Calculated properties

| Crystal | Space group | System | lab value | Method | Remark | Result |
|---|---|---|---|---|---|---|
| rhombohedral NaBiTi2O6 | R3 | - | Na0.5Bi0.5TiO3 (alloy, rhombohedral perovskite, R3c): density 6.01 g/cm³ (ceramic, X-ray density, powder XRD Rietveld) | DFT (r2SCAN) | - | length of lattice vector a 5.462 Å; c 13.64 Å; crystallographic density D_x 5.988 g/cm³; mean nearest-neighbour distance 1.964 Å; shortest center-to-vertex distance in the Na coordination polyhedron 2.445 Å; distance from Na to its farthest first-shell neighbor 2.501 Å |
| monoclinic HfGe2SiO8 | Pm | -0.8% biaxial strain in the (001) plane | - | DFT (LDA) | doubtful: it includes the strain energy of another functional's geometry | elastic strain energy 0.475 meV atom⁻¹ |
| PbTe | - | 2D sheet, on the lattice of SnTe | - | DFT (PBEsol) | - | E_vac − E_CBM 3.28 eV |
| tetragonal SrMgF4 | P4/nmm | - | - | PET-MAD-S 1.6 (machine-learned potential) | - | lowest q = 0 optical phonon frequency ν_opt (minus sign if imaginary) -128.0 cm-1 |
| cubic Si | I-43m | at 1 GPa | Si (Fd-3m) at ambient pressure: hole mass 0.537 m_e | DFT (PBE) | - | direction-averaged hole mass m_h (harmonic mean) 0.414 mₑ |
| trigonal ordered Ge0.375Si0.625 | P3m1 | -2% biaxial strain in the (0001) plane | - | GFN1-xTB (tight binding) | - | cell volume per atom 22.1 A^3/atom |
| rock-salt TlCl | Fm-3m | - | TlCl (Pm-3m): hole mass 0.58 m_e (along [100], polaron mass, X point, parallel to 100, cyclotron resonance) | DFT (PBEsol) | - | direction-averaged hole mass m_h (harmonic mean) 0.406 mₑ |
| monoclinic VMo3S6Se2 | Pm | on the lattice of TaMo3S6Se2 | - | PBE+D3(BJ) | - | mean nearest-neighbour distance 2.404 Å; average nearest-neighbor distance at the 6-coordinate V site 2.394 Å |